* α-quartz GeO2 (P3121), Al on Ge's site, charge +1, spin 1, about C2 symmetry, nucleus: Ge with 4 O at 1.72 to 1.75 Å, 3.76 Å from the atom with the most spin, mean of 2 alike: PBEsol on HSE06 geometries ⁷³Ge quadrupolar coupling constant 9.77 MHz, site spin magnetisation (Voronoi-cell integration) -0.001 electrons